First-principles data

Within HSE06, H_i near the a-La2O3/a-SiO2 interface (depth of 3.5 Å in amorphous SiO2 from interface 2, 1 O neighbor(s) in charge state +1, 1 Si neighbor(s) in charge state -1, E_F = E_VBM of a-La2O3, referenced to molecular H2) (remark: one site in one model; not checked against measurements) is found to have a ΔH_f (q = 0) of 2.32 eV. near-interface Al_Zr in an a-ZrO2/a-Al2O3 stack (2.7 Å into the amorphous ZrO2 from interface 1, at a site bonded to 8 O, Fermi level at the VBM of amorphous ZrO2, against fcc Al and hcp Zr) was studied in HSE06 (remark: one site in one model; not converged with the cell's size; a hybrid's energy for a metal is a doubtful reference; not checked against measurements), where its ΔH_f (q = -1) equals 5.67 eV. SiHI2 adsorbed on Si-terminated CoSi2(111) precovered with 0.7 iPr-dad per nm² (1.49 nm² cell, iPr-dad: 1,4-diisopropyl-1,4-diazabutadiene) was studied in optB88-vdW//rev-vdW-DF2 (remark: the same calculation in rev-vdW-DF2 missed its lab check on clean surfaces), where its E_f [HI(g)/SiH4(g)/H2(g) reference] equals -3.01 eV. Within HISS, chlorine interstitial defect in a-Ga-Zn-O, Ga/Zn = 1/2 (site-averaged, E_F at the CBM, relative to ½Cl2) (remark: a learned potential made the glass; not checked against measurements) is found to have a charged-state formation energy (q = -1) of -2.14 eV. interstitial carbon near the 4H-SiC(1-100)/SiO2 interface (1.0 Å into the amorphous SiO2 from interface 1, bonded to 1 C + 1 O at charge +2, bonded to 1 O at charge -2, Fermi level at the VBM of 4H-SiC, against graphite) was studied in r2SCAN (remark: one site in one model; includes a wider rearrangement of the stack; its rebonding leaves an atom further out short of a bond; not checked against measurements), where its ΔH_f (q = +1) equals -0.27 eV, its ΔH_f (q = 0) equals 0.88 eV, its ΔH_f (q = -1) equals 3.21 eV and its ΔH_f (q = -2) equals 6.21 eV. Al(N(CH3)2)Cp adsorbed on Al/Cu-terminated θ-CuAl2(101) was studied in rev-vdW-DF2 (remark: this method missed its lab check), where its ΔE_f [Al(s), CH4(g), NH3(g), H2(g) reference] equals 5.84 eV. Rh(acac)(CO) on Rh(100) (acac: acetylacetonate) was studied in optB88-vdW//rev-vdW-DF2 (remark: the same calculation in rev-vdW-DF2 missed its lab check), where its ΔE_f [Rh(s), CH4(g), H2O(g), H2(g) reference] equals 4.70 eV. near-interface V_O in a HfO2/SiO2/Si(001) heterostructure (1.7 Å into the amorphous SiO2 from interface 3, the second interface of SiO2 with HfO2, at a site bonded to 2 Si, Fermi level at the VBM of Si, against O2 molecules) was studied in HISS (remark: one site in one model; not checked against measurements), where its ΔH_f (q = +1) equals 6.92 eV and its ΔH_f (q = 0) equals 6.20 eV. atomic Al adsorbed on Al-terminated Al3Ti(110) precovered with 5.7 Al(CH3) per nm² (1.4 nm² cell) was studied in r2SCAN+rVV10//rev-vdW-DF2 (remark: the same calculation in rev-vdW-DF2 missed its lab check on clean surfaces; the layer rearranges into a lower form than its reference; the search may have missed a lower arrangement of the layer), where its formation energy with solid elemental Al as reference equals -0.16 eV and its weakening of adsorption relative to the clean surface (positive if weaker) equals -0.23 eV. V_O near the orthorhombic Hf0.5Zr0.5O2(100)/amorphous Al2O3 interface (0.1 Å into the amorphous Al2O3 from interface 2, at a site bonded to 2 Al + 1 Hf + 1 Zr, Fermi level at the VBM of orthorhombic Hf0.5Zr0.5O2, against O2 molecules) was studied in HISS (remark: one site in one model; a broken-symmetry spin state; not checked against measurements), where its ΔH_f (q = -2) equals 18.10 eV. COOH on Ru(0001) with 3.1 Me-amd nm⁻² preadsorbed (1.59 nm² cell, Me-amd: N,N'-dimethylacetamidinate) was studied in r2SCAN+rVV10//rev-vdW-DF2 (remark: the same calculation in rev-vdW-DF2 missed its lab check on clean surfaces), where its E_f [H2O(g)/CH4(g)/H2(g) reference] equals 1.25 eV. Within HSE06, interstitial H in amorphous In-Al-Zn oxide (In:Al:Zn = 3:1:2) (mean over 7 sites with 3 In around the hydroxyl's O, Fermi level at the conduction band minimum, against ½H2) (remark: a learned potential made the glass; not checked against measurements) is found to have a charged-state formation energy (q = +1) of -0.74 eV. Within r2SCAN+rVV10//rev-vdW-DF2, CH3C(O)CHC(CH2)O/RuAl(110) with mixed Al/Ru termination (remark: the same calculation in rev-vdW-DF2 missed its lab check; the slab's lower magnetic state isn't used) is found to have an E_f [CH4(g)/H2O(g)/H2(g) reference] of 4.33 eV. Within HISS, H interstitial near the interface of SiO2 and Si0.75Ge0.25(110) strained to Si (0.2 Å into the Si0.75Ge0.25 from interface 1, bonded to 1 Si at charge +1, bonded to 1 Si at charge -1, Fermi level at the VBM of Si0.75Ge0.25, against H2 molecules) (remark: one site in one model; its rebonding leaves an atom further out short of a bond; not checked against measurements) is found to have a ΔH_f (q = 0) of 1.49 eV. SiHI2 adsorbed on Ni-terminated δ-Ni2Si(100) (axes b < a < c) precovered with 15.3 Si per nm² (1.05 nm² cell) was studied in rev-vdW-DF2 (remark: this method missed its lab check on clean surfaces), where its E_f [HI(g)/SiH4(g)/H2(g) reference] equals -2.48 eV. interstitial H near the interface of amorphous SiO2 on monolayer MoS2 (0.4 Å into the monolayer MoS2 from interface 2, bonded to 1 O at charge +1, bonded to 1 S at charge -1, Fermi level at the VBM of monolayer MoS2, against H2 molecules) was studied in HISS (remark: one site in one model; not checked against measurements), where its ΔH_f (q = +1) equals -0.70 eV, its ΔH_f (q = 0) equals 1.37 eV and its ΔH_f (q = -1) equals 3.37 eV.